{"compound": "the gas-phase protolysis Ru(acac)3 + HCl → Ru(acac)2Cl + Hacac", "system": "Hacac: acetylacetone (enol), acac: acetylacetonate", "method": "r²SCAN-D4//ωB97X-D3(BJ)", "remark": "the same calculation in ωB97M-V missed its lab check on activation energies; the saddle lies below the separated products", "ΔH‡ (298 K, doublet path, vs. separated reactants) [kJ mol⁻¹]": 68.5}
{"compound": "gas-phase formation of AlH2Cl and SiH3CH3 from AlH(CH3)Cl and SiH4 via ligand exchange", "method": "PW6B95-D3(BJ)//ωB97X-D3(BJ)", "remark": "not checked against measurements", "enthalpic barrier at 298 K from infinitely separated reactants along the singlet reaction path [kJ mol⁻¹]": 90.4}
{"compound": "gas-phase reaction SiH2(N(CH3)2)(OCH3) + CH3OH → SiH(N(CH3)2)(OCH3)2 + H2", "method": "PW6B95-D3(BJ)//ωB97X-D3(BJ)", "remark": "the same calculation in ωB97M-V missed its lab check on activation energies", "enthalpic barrier at 298 K from infinitely separated reactants along the singlet reaction path [kJ mol⁻¹]": 99.6}
{"compound": "protonolysis reaction Si(CH3)3(OCH3)(g) + CH3OH(g) → Si(CH3)2(OCH3)2(g) + CH4(g)", "method": "PW6B95-D3(BJ)//ωB97X-D3(BJ)", "remark": "the same calculation in ωB97M-V missed its lab check on activation energies", "enthalpic barrier at 298 K from infinitely separated reactants along the singlet reaction path [kJ mol⁻¹]": 160.9}
{"compound": "gas-phase formation of NbH3Cl2 and SiH3Cl from NbH2Cl3 and SiH4 via ligand exchange", "method": "PW6B95-D3(BJ)//ωB97X-D3(BJ)", "remark": "not checked against measurements; a lower saddle may exist", "enthalpic barrier at 298 K from infinitely separated reactants along the singlet reaction path [kJ mol⁻¹]": 67.7}
{"compound": "gas-phase protolysis ScCp2Cl + N2H4 → Sc(NH2NH)CpCl + CpH", "method": "PBE0-D3(BJ)//ωB97X-D3(BJ)", "remark": "the same calculation in ωB97M-V missed its lab check on activation energies; the saddle lies below the separated products", "enthalpic barrier at 298 K from infinitely separated reactants along the singlet reaction path [kJ mol⁻¹]": 36.7}
{"compound": "protonolysis channel of the gas-phase TaBr5 + (CH3)2NNH2 reaction leading to Ta(CH3N(CH3)NH)Br4 + HBr", "method": "PW6B95-D3(BJ)//ωB97X-D3(BJ)", "remark": "the same calculation in ωB97M-V missed its lab check on activation energies", "enthalpic barrier at 298 K from infinitely separated reactants along the singlet reaction path [kJ mol⁻¹]": -8.7}
{"compound": "the gas-phase protolysis Ta(NH2)3I2 + NH3 → Ta(NH2)4I + HI", "method": "ωB97M-V//ωB97X-D3(BJ)", "remark": "this method missed its lab check on activation energies; the saddle lies below the separated products", "enthalpic barrier at 298 K from infinitely separated reactants along the singlet reaction path [kJ mol⁻¹]": 28.6}
{"compound": "gas-phase oxidative addition NbCp(CO)3 + CH4 → NbH(CH3)Cp(CO)3", "method": "PBE0-D3(BJ)//ωB97X-D3(BJ)", "remark": "the same calculation in ωB97M-V missed its lab check on activation energies; part of the path wasn't followed, so the barrier may be higher", "enthalpic barrier at 298 K from infinitely separated reactants along the singlet reaction path [kJ mol⁻¹]": 50.7}
{"compound": "gas-phase formation of WH2(O)Cl2 and SiH3Cl from WH(O)Cl3 and SiH4 via ligand exchange", "method": "PBE0-D3(BJ)//ωB97X-D3(BJ) (ωB97X-V for some structures)", "remark": "not checked against measurements; part of the path wasn't followed, so the barrier may be higher", "enthalpic barrier at 298 K from infinitely separated reactants along the singlet reaction path [kJ mol⁻¹]": 62.3}
{"compound": "protonolysis channel of the gas-phase MoBr4 + HN(CH3)2 reaction leading to Mo(N(CH3)2)Br3 + HBr", "method": "PBE0-D3(BJ)//ωB97X-D3(BJ)", "remark": "the same calculation in ωB97M-V missed its lab check on activation energies", "TS enthalpy relative to isolated reactants (triplet surface, T = 298 K) [kJ mol⁻¹]": 17.1}
{"compound": "gas-phase abstraction Ru(C6H6)(chd) + Br → Ru(cyclo[CH2CHCHCHCHCH])(C6H6) + HBr", "system": "chd: 1,3-cyclohexadiene", "method": "r²SCAN-D4//ωB97X-D3(BJ)", "remark": "the same calculation in ωB97M-V missed its lab check on activation energies; the saddle lies below the separated products", "ΔH‡ (298 K, doublet path, vs. separated reactants) [kJ mol⁻¹]": -62.7}
{"compound": "the gas-phase protolysis Sn(CH3O)3(CH3) + CH3OH → Sn(CH3O)4 + CH4", "method": "PBE0-D3(BJ)//ωB97X-D3(BJ)", "remark": "the same calculation in ωB97M-V missed its lab check on activation energies", "enthalpic barrier at 298 K from infinitely separated reactants along the singlet reaction path [kJ mol⁻¹]": 114.4}
{"compound": "gas-phase protolysis Ti(CH3)2Cp2 + HCl → Ti(CH3)2CpCl + CpH", "method": "PBE0-D3(BJ)//ωB97X-D3(BJ)", "remark": "the same calculation in ωB97M-V missed its lab check on activation energies; a lower saddle may exist", "enthalpic barrier at 298 K from infinitely separated reactants along the singlet reaction path [kJ mol⁻¹]": 124.9}
{"compound": "gas-phase abstraction Sc(acac)3 + CH3 → Sc(CH3C(O)CHC(CH2)O)(acac)2 + CH4", "system": "acac: acetylacetonate", "method": "r²SCAN-D4//ωB97X-D3(BJ)", "remark": "the same calculation in ωB97M-V missed its lab check on activation energies", "ΔH‡ (298 K, doublet path, vs. separated reactants) [kJ mol⁻¹]": 18.6}
{"compound": "protonolysis reaction Ta(CH3)3ClF(g) + HF(g) → Ta(CH3)3F2(g) + HCl(g)", "method": "r²SCAN-D4//ωB97X-D3(BJ)", "remark": "the same calculation in ωB97M-V missed its lab check on activation energies", "enthalpic barrier at 298 K from infinitely separated reactants along the singlet reaction path [kJ mol⁻¹]": 3.8}